ωB97M-V/SMD//B3LYP-D4 predicts that the second transition state in the aqueous cleavage of the Zr-O bond of ZrF3-OSi(OH)3 (a cluster model of a silicate of Zr) by HF2⁻ (3 further explicit waters, etchant at 1 mol/L, a path on which the metal first binds the new group; at this point: Zr-F forms and H transfer) has a Zr-O Wiberg bond order (bond to the leaving group) of 0.67, an intrinsic atomic orbital charge on the central Zr of 1.85 e, an intrinsic atomic orbital charge on the leaving O of -0.99 e and a Zr-F Wiberg bond order (forming bond) of 0.10. ωB97M-V/SMD//B3LYP-D4 predicts that the 2nd intermediate in Zr-O cleavage with HF₂⁻(aq) as the etching species and the Zr(OH)₃-OZr(OH)₃ cluster standing in for ZrO₂ (no further explicit waters, etchant at 1 mol/L, a path on which the metal first binds the new group; at this point: with the bond whole and a new group other than water on the metal) has a Zr-O Wiberg bond order (bond to the leaving group) of 0.89, an intrinsic atomic orbital charge on the central Zr of 1.82 e and an intrinsic atomic orbital charge on the leaving O of -0.86 e.